Formula	Symmetry	Method	Result
RbNaTeO₃	P2₁/c	r2SCAN+rVV10	electrons' distance to the next band at their edge 0.25 eV; holes' least distance to the next band, among the states near their edge 0.03 eV; hole mass in the lightest direction 2.01 mₑ; hole mass in the heaviest direction 3.04 mₑ; distance from the holes' edge to the other spin's 0.00 eV; holes' distance to the next band at their edge 0.34 eV
Ga3Al5O12	C2/m	r²SCAN	density 4.64 g/cm³; energy above competing phases 19 meV/atom; cohesive energy 5.86 eV/atom
Ra₃Mo₂O₉	R3̄c	r2SCAN+U	formation energy -2.66 eV/atom
RaCa2La9Cu6N12	Amm2	r²SCAN	formation energy -1.04 eV/atom